First-principles data

BAl₅P₆ (space group No. 8) by rSCAN → calculated E_g 1.32 eV
CdGa₅P₄ (space group No. 160) by SevenNet-0 (machine-learned potential) → lowest zone-center optical phonon frequency (negative if imaginary) 33.01 cm^-1
Li₄SrTe₂Br₂ (space group No. 123) by DFT (PBE) → harmonic mean of the directional hole effective masses 1.281 m₀, Hill-averaged shear modulus G_H 6.26 GPa, aggregate Young's modulus Y (VRH) 16.91 GPa, second-order elastic constant C11 34.40 GPa, second-order elastic constant C12 7.78 GPa
Li₂Nb₄O₁₁ (space group No. 12), under 3 GPa by PBE+D3(BJ) (remark: doubtful) → effective mass of electrons 1.26 m₀
Co₃NiGe₄ (space group No. 146), (0001) in-plane biaxial strain of +0.8% by DFT (PBEsol) → cell parameter a 6.530 Å, unit cell dimension c 7.914 Å, density 8.966 g/cm^3, mean NN distance 2.374 Å, shortest Co–neighbor distance in the first coordination shell 2.370 Å, first-shell Co bond distance (max.) 2.875 Å
HfTiVN₃ (space group No. 107) by DFT (PBEsol) → volume per atom 9.9 Å³ per atom
As₅P₃O₁₂ (space group No. 1) by PBEsol+D3 → calculated E_g 2.86 eV
InGaAsBi (space group No. 25) by DFT (PBE) → compression modulus 41 GPa
IrCoNiAl (space group No. 216) by WC → formation energy -0.28 eV/atom
K₂Zn₆O₇ (space group No. 136), (100) in-plane biaxial strain of -0.75% by SevenNet-l3i5 (machine-learned potential) → E_strain -0.915 meV/atom, mean in-plane stress (negative in compression) -0.947 GPa
SrIrCd₄ (space group No. 51) by DFT (PBEsol) → volume per atom 23.0 Å³ per atom
ordered Ge₀.₇Si₀.₃ (space group No. 160) by Tersoff (force field) → volume per atom 21.8 Å³ per atom
RuCo₂NiSi₈ (space group No. 160), -3% uniaxial deformation along [11̄00] by MACE-MPA-0 (machine-learned potential) → E_strain 3.964 meV/atom, applied uniaxial stress (σ > 0 for tension) -3.193 GPa
thallium(I) oxide, isolated sheet, biaxially strained in plane by -1.5% by r2SCAN meta-GGA → E_strain 3.135 meV/atom, mean in-plane 2D stress (positive = tensile) -0.810 N/m
ScMnNi₄In₂ (space group No. 166) by MACE-MPA-0 (machine-learned potential) → Hill-averaged shear modulus G_H 38.38 GPa, aggregate Young's modulus Y (VRH) 104.2 GPa, second-order elastic constant C11 201.5 GPa, second-order elastic constant C12 91.58 GPa, second-order elastic constant C13 70.40 GPa, second-order elastic constant C33 223.8 GPa
Mg₃N₂O₈ (space group No. 14) by DFT (PBEsol) (remark: doubtful: it includes the strain energy of another functional's geometry) → formation energy -1.29 eV/atom
FeSiAs (space group No. 216) by DFT (PBE) → calculated E_g 0.00 eV
Mn2Se3 (space group R-3) by PET-OMat-S (machine-learned potential) (remark: without LO-TO splitting) → highest optical phonon frequency at Γ 221 cm^-1
PdNiAu2Sn4 (space group P-3m1) by SevenNet-l3i5 (machine-learned potential) → formation energy -0.30 eV/atom
rubidium hydride (space group No. 225), fixed KH cell by GW (G₀W₀@PBE) → calculated direct band gap 4.935 eV
InGaS2, sheet by r2SCAN meta-GGA → calculated E_g 2.36 eV
ordered GeS₁.₇₅Se₀.₂₅ (space group No. 156), (0001) in-plane biaxial strain of +3%, no out-of-plane cell relaxation by HSE06 hybrid DFT → calculated direct band gap 1.334 eV
LuY2Ni3Sb3 (space group P3m1), +2% uniaxial strain along [11-20], other dimensions held by DFT (PBE) → E_strain 4.065 meV/atom, applied uniaxial stress (σ > 0 for tension) 3.098 GPa
TiCoAl2 (space group I4/mmm) by EAM (force field) (remark: doubtful: it relaxed to a cell whose proportions differ from the given one's by over 8%) → volume per atom 15.9 Å³ per atom